{"compound": "hexagonal Zr3Ru3SiP2", "space_group": "P-62m, no. 189", "method": "r2SCAN", "net magnetic moment μ [μB per atom]": 0.0}
{"compound": "hexagonal BaMo3As3", "space_group": "P6_3/m, no. 176", "method": "r2SCAN+rVV10", "Drude plasma energy (maximum over directions) [eV]": 2.46, "ωp,max/ωp,mid": 1.7}
{"compound": "NaCa2N", "space_group": "P63/mmc", "method": "r2SCAN", "G-modulus [GPa]": 10.1, "Young's modulus [GPa]": 26.8}
{"compound": "orthorhombic ordered SnSe0.5S0.5", "space_group": "Pmn2_1, no. 31", "method": "vdW-DF3-opt2", "volumetric mass density [g/cm3]": 5.61}